Computed values

When the recoil ejection of Cl from the surface of initially bare Mo(110), then modified (added Cl: 10.7 per nm²) (kick along the outward normal to the Cl atom, which has 1 Cl-Mo bond to the surface and is outermost, 0.84 nm² cell at 0 K) is calculated with r2SCAN molecular dynamics (remark: not checked against measurements), the estimated residual outward kinetic energy of Cl after escape, for a recoil energy of 3.488 eV is 0.15 eV and the estimated residual outward kinetic energy of Cl after escape, for a recoil energy of 4.956 eV is 1.59 eV.
We ran r2SCAN+rVV10 on an F atom (bonded to C; one of 5 alike) of intact adsorbed hexafluoroacetylacetone (enol) on bare hexagonal La2O3(0001) surface (at a coverage of 0.83/nm²) and found that its r(F-C) is 1.36 Å and its vertical offset Δz from the highest non-H atom of the pre-adsorption surface is 2.4 Å.